1. orthorhombic silver iron oxide Ag₄Fe₂O₅ (Fddd): PBE+U total magnetic moment per atom 0.0 μB per atom
2. Hf3SnO8 (I-42m): HSE06@PBE calculated min. direct gap 5.552 eV